W (Im-3m), Ar solute substituting for W at the screw dislocation with Burgers vector 1/2⟨111⟩, Burgers vector 1/2⟨111⟩, line along ⟨111⟩, one defect per 8.2 Å of line / PBEsol / Ar nearest-neighbour distance in bulk 2.74 Å / Löwdin partial charge of Ar in bulk material 0.47 e